DFT results

DFT (PBEsol) run on Pd in Fm-3m, Ag on Pd's site at the 1/2⟨110⟩ edge dislocation, Burgers vector 1/2⟨110⟩, line along ⟨112⟩, glide plane (111), one defect per 9.5 Å of line (remark: the same calculation in r2SCAN missed its lab check) finished: binding energy to the dislocation (positive if they attract) = 0.14 eV
rev-vdW-DF2 run on Al(CH3)3F(ads) → Al(CH3)2F(ads) + CH3(ads) on γ-TiAl(110) with Al termination (remark: this method missed its lab check) finished: activation barrier from the adsorbed reactant = 0.15 eV
r2SCAN meta-GGA run on InGaZnO4 in the amorphous state, O atom (bonded to 1 In, 1 Ga and 2 Zn; 3.32 Å from the defect) at an O vacancy holding one H (charge -1; as H on metal; the missing O was bonded to 1 In, 1 Ga and 1 Zn; nearest metals Ga at 1.8 Å, Zn at 2.1 Å, In at 2.6 Å, Zn at 2.7 Å and Zn at 3.3 Å) (remark: such values missed their lab check; a learned potential made the glass; it may ionize in a larger cell; metals trap two of the electrons, and in HSE06 such forms are almost never as stable as charge +1; includes a lasting rearrangement of the glass; the sign means little, as η is near 1) finished: quadrupole coupling C_Q of ¹⁷O = -1.51 MHz, field-gradient asymmetry η = 0.91
r²SCAN+rVV10 run on O-adsorbed Cu(110) (θ = 11.2 O/nm², initially adsorbate-free surface), reaction H2O(g) → O(surface) + H2(g), 0.72 nm² surface cell (remark: this method missed its lab check; a rebuilt layer, which a real surface needn't reach; r2SCAN+rVV10's magnetism here may be an artefact) finished: mean reaction energy (from zero up to this coverage) = 0.62 eV